Computed values

| Compound | Symmetry | Method | Calculated electronic band gap [eV] |
|---|---|---|---|
| Ta6Cd3Ag | Amm2 | r²SCAN+SOC | 0.00 |